Calculated properties

Within r2SCAN, an O atom (bonded to 1 In and 2 Ga; 3.41 Å from the defect) at an O vacancy holding one H (charge +1; as H on metal; the missing O was bonded to 1 In and 2 Zn; nearest metals Zn at 2.0 Å, In at 2.1 Å, Zn at 2.3 Å, Ga at 2.8 Å and Ga at 3.0 Å) in amorphous InGaZnO4 (remark: not checked against measurements; a learned potential made the glass; without the cell's charged background, about 0.2 eV higher per unit of positive charge; with the core hole its sign may differ) is found to have an O 1s binding energy shift without final-state effects, relative to the O average in the defect-free film of 0.23 eV and an O 1s binding energy shift without final-state effects, relative to the same atom in the absence of the defect of 0.06 eV.

Within r2SCAN, an O atom (bonded to 1 In and 3 Zn; to 2 In and 2 Zn without the defect; 2.93 Å from the defect) at interstitial H (charge -1; as H on metal; nearest metals Zn at 1.7 Å, Zn at 1.7 Å, In at 3.0 Å, In at 3.2 Å and Ga at 3.3 Å) in a-InGaZnO (In:Ga:Zn = 3:1:2) (remark: not checked against measurements; a learned potential made the glass; the structure isn't a minimum in HSE06; usually not the lowest form at this charge; includes a lasting rearrangement of the glass; without the cell's charged background, about 0.2 eV higher per unit of positive charge; with the core hole its sign may differ) is found to have an O 1s binding energy shift without final-state effects, relative to the O average in the defect-free film of 0.00 eV and an O 1s binding energy shift without final-state effects, relative to the same atom in the absence of the defect of 0.01 eV.

An O atom (neighbours Zn at 2.07 Å (which has 5 O), In at 2.10 Å (4 O), In at 2.21 Å (5 O), In at 2.22 Å (5 O); 3.75 Å from the defect) at interstitial H (charge -1; as H on metal; nearest metals In at 1.9 Å, In at 1.9 Å, Zn at 2.8 Å, Zn at 2.9 Å and In at 3.1 Å) in a-In-Zn-O (cation ratio In:Zn = 5:1) was studied in r2SCAN (remark: not checked against measurements; a learned potential made the glass; usually not the lowest form at this charge; includes a lasting rearrangement of the glass; without the cell's charged background, about 0.2 eV higher per unit of positive charge; with the core hole its sign may differ), where its O 1s binding energy shift without final-state effects, relative to the O average in the defect-free film equals -0.19 eV and its O 1s binding energy shift without final-state effects, relative to the same atom in the absence of the defect equals -0.56 eV.

An O atom (bonded to 3 Ga and 1 Zn; 3.66 Å from the defect) at interstitial H (charge -1; as a hydroxyl; nearest metals Zn at 2.5 Å, Ga at 2.6 Å, In at 2.8 Å, In at 2.9 Å and In at 3.0 Å) in amorphous In-Ga-Zn oxide (In:Ga:Zn = 2:3:1) was studied in r2SCAN (remark: not checked against measurements; a learned potential made the glass; metals trap two of the electrons, and in HSE06 such forms are almost never as stable as charge +1; includes a lasting rearrangement of the glass; without the cell's charged background, about 0.2 eV higher per unit of positive charge; with the core hole its sign may differ), where its O 1s binding energy shift without final-state effects, relative to the O average in the defect-free film equals 0.20 eV and its O 1s binding energy shift without final-state effects, relative to the same atom in the absence of the defect equals 0.04 eV.

Within r2SCAN, an O atom (neighbours Zn at 1.96 Å (which has 4 O), Ga at 1.99 Å (3 O), Zn at 2.00 Å (4 O), Zn at 2.09 Å (4 O); 3.05 Å from the defect) at an O vacancy (charge 0; the missing O was bonded to 1 In, 1 Ga and 1 Zn; nearest metals Ga at 1.5 Å, Zn at 1.7 Å, In at 2.4 Å, Zn at 3.2 Å and In at 3.7 Å) in amorphous In-Ga-Zn oxide (In:Ga:Zn = 5:1:6) (remark: not checked against measurements; a learned potential made the glass; with the core hole its sign may differ) is found to have an O 1s binding energy shift without final-state effects, relative to the O average in the defect-free film of 0.36 eV and an O 1s binding energy shift without final-state effects, relative to the same atom in the absence of the defect of -0.42 eV.

An O atom (bonded to 1 In, 1 Ga and 1 Zn; 2.93 Å from the defect) at interstitial H (charge -1; as H on metal; nearest metals Zn at 1.8 Å, In at 1.9 Å, Zn at 2.9 Å, Ga at 3.0 Å and Zn at 3.2 Å) in a-InGaZnO (In:Ga:Zn = 1:1:2) was studied in r2SCAN (remark: not checked against measurements; a learned potential made the glass; usually not the lowest form at this charge; without the cell's charged background, about 0.2 eV higher per unit of positive charge; with the core hole its sign may differ), where its O 1s binding energy shift without final-state effects, relative to the O average in the defect-free film equals -0.28 eV and its O 1s binding energy shift without final-state effects, relative to the same atom in the absence of the defect equals -0.08 eV.

An O atom (bonded to 3 In and 1 Zn; 3.96 Å from the defect) at an O vacancy (charge +2; the missing O was bonded to 2 In, 1 Ga and 1 Zn; nearest metals Zn at 2.0 Å, In at 2.2 Å, Ga at 2.3 Å, In at 2.6 Å and Zn at 3.1 Å) in a-InGaZnO (In:Ga:Zn = 4:2:3) was studied in r2SCAN (remark: not checked against measurements; a learned potential made the glass; without the cell's charged background, about 0.2 eV higher per unit of positive charge; with the core hole its sign may differ), where its O 1s binding energy shift without final-state effects, relative to the O average in the defect-free film equals -0.29 eV and its O 1s binding energy shift without final-state effects, relative to the same atom in the absence of the defect equals -0.14 eV.

Within r2SCAN, an O atom (bonded to 1 In, 1 Ga and 1 Zn; 3.16 Å from the defect) at interstitial H (charge -1; as a hydroxyl; nearest metals Ga at 2.5 Å, Ga at 2.6 Å, Zn at 2.6 Å, In at 2.8 Å and Ga at 2.8 Å) in a-InGaZnO (In:Ga:Zn = 1:2:1) (remark: not checked against measurements; a learned potential made the glass; it may ionize in a larger cell; metals trap two of the electrons, and in HSE06 such forms are almost never as stable as charge +1; without the cell's charged background, about 0.2 eV higher per unit of positive charge; with the core hole its sign may differ) is found to have an O 1s binding energy shift without final-state effects, relative to the O average in the defect-free film of -0.55 eV and an O 1s binding energy shift without final-state effects, relative to the same atom in the absence of the defect of 0.00 eV.